Calculated properties

Q: What does r²SCAN give for PbZrO3 [Amm2]?
A: The relative total energy (Pbam phase taken as zero) is 7.80 meV per atom.